According to PBE0@PBE, Cs2O6IBr (Cm, No. 8) (under biaxial strain of -3% in the (001) plane) has a computed E_g (direct) of 4.933 eV.
According to PBE+U, Ba2NiReO6 (Fm-3m) has a volume per atom of 13 A^3/atom.
According to optB88-vdW, HfZrO4 (P-4m2, No. 115) (remark: doubtful: it includes the strain energy of another functional's geometry) has a ΔE_f of -3.9 eV/atom.
At the r2SCAN+SOC level, Al3Zr3C5 (P63/mmc, No. 194) shows an average DOS within approximately ±0.4 eV of the Fermi level of 0.086 states/eV per atom.
At the PBE+D3(BJ) level, MoTiSe3Te (P3m1, No. 156) (keeping the WMoSe3Te lattice) shows an average DOS within approximately ±0.2 eV of the Fermi level of 0.349 states/eV per atom.
According to PBEsol, rock salt VN has an average DOS within approximately ±0.2 eV of the Fermi level of 0.807 states/eV per atom.
According to PBE, Cu19Au7Fe2 (P4mm, No. 99) has a volume per atom of 14 A^3/atom.
At the SevenNet-l3i5 (machine-learned potential) level, berlinite (AlPO4) (P3121, No. 152) shows a ΔE_f of -2.7 eV/atom. Experimentally, it has a formation enthalpy of -1733.9 kJ/mol (berlinite, single crystal, 298 K).
According to PBEsol, tetragonal TiBaO3 (P4mm, No. 99) has a relative permittivity ε_r (electronic contribution, averaged over directions) of 5.880, a directionally averaged long-wavelength refractive index of 2.425 and a birefringence Δn (n_e − n_o) of -0.218. Experimentally, TiBaO3 (P4mm) has an electronic permittivity of 5.76 (square of refractive index), a refractive index of 2.365 (at 546 nm) and a size of the birefringence of 0.056 (single crystal, at 546 nm, 298 K).
According to r2SCANh, SnO2 (P6222, No. 180) (pressurized to 6 GPa) has a computed band gap of 3.1 eV. Experiment gives SnO2 (phase not stated) at ambient pressure a band gap of 3.5 eV (before swift heavy ion irradiation).
According to r2SCAN+D3(BJ), Rb4GaVF12 (P-3m1) (+3% uniaxial strain along [0001]) has a volume per atom of 16 A^3/atom.
According to MACE-MPA-0 (machine-learned potential), Zr2N2O (I4/mmm, No. 139) (remark: without LO-TO splitting) has a highest-frequency Γ mode without LO–TO splitting of 686 1/cm.
According to PET-OMat-S (machine-learned potential), AlInPSb (P3m1, No. 156) (remark: without LO-TO splitting) has a highest-frequency Γ mode without LO–TO splitting of 324 1/cm.
According to PBEsol, SbGa2P3 (Imm2) has a ρ of 4.595 g/cm^3, an average nearest-neighbor distance of 2.416 Å, an a-axis length of 3.835 Å, a cell parameter along the b axis of 13.91 Å, a length of lattice vector c of 4.798 Å and a ⟨d_NN⟩ (Sb site, 4-fold coordination) of 2.627 Å.
According to PBEsol, ZnMgSe2 (Cm, No. 8) (uniaxially strained by +2.4% along [001], zero transverse strain) has an effective mass of electrons of 0.14 mₑ.
According to LDA, SnSiO4 (C2, No. 5) has a ΔE_f of -2.2 eV/atom.
According to r2SCAN, TiTa3Si8 (C222, No. 21) (ε_[010] = +1.2%, uniaxial) has an a-axis length of 8.339 Å, a cell parameter along the b axis of 8.721 Å, a length of lattice vector c of 4.760 Å, a ρ of 7.823 g/cm^3, an average nearest-neighbor distance of 2.548 Å and a shortest Si–neighbor distance in the first coordination shell of 2.491 Å.
At the PBEsol level, GaInSb2 (P3m1, No. 156) shows a frequency of the lowest Γ-point optical mode (negative values denote imaginary frequencies) of 30.60 1/cm.
At the Stillinger-Weber (force field) level, HgCd7S8 (Cm, No. 8) shows a volume per atom of 25 A^3/atom.
At the LDA level, MgGeO2I2 (Pmm2) shows a computed band gap of 0.0 eV.
At the PBE level, NbRuSr2O6 (P4/mbm, No. 127) shows an average DOS within approximately ±0.4 eV of the Fermi level of 0.279 states/eV per atom, a near-E_F spin polarization of -40.77 % and a largest on-site spin moment of 0.668 μ_B.
According to PBE+U, Ni3Ca2O5 (Immm, No. 71) has a ΔE_f of -1.9 eV/atom.
At the r2SCAN level, Al2GaNi2 (P3m1, No. 156) shows an average DOS within approximately ±0.2 eV of the Fermi level of 0.244 states/eV per atom.
According to PBEsol, PbGeC2 (P3m1, No. 156) has a ρ of 8.453 g/cm^3, an average nearest-neighbor distance of 2.066 Å, an a-axis length of 3.467 Å, a length of lattice vector c of 11.47 Å and a ⟨d_NN⟩ (Ge site, 4-fold coordination) of 2.061 Å.